Computed values

Within r²SCAN, a Zn atom (bonded to 4 O; to 5 O without the defect; 3.29 Å from the defect) at interstitial H (charge -1; as a hydroxyl; nearest metals Zn at 2.4 Å, Ga at 2.7 Å, In at 2.8 Å, In at 2.9 Å and Zn at 3.3 Å) in amorphous InGaZnO4 (remark: such values missed their lab check; a learned potential made the glass; metals trap two of the electrons, and in HSE06 such forms are almost never as stable as charge +1; includes a lasting rearrangement of the glass) is found to have a nuclear quadrupole coupling constant C_Q of ⁶⁷Zn of 42.5 MHz and an electric field gradient asymmetry parameter of 0.21.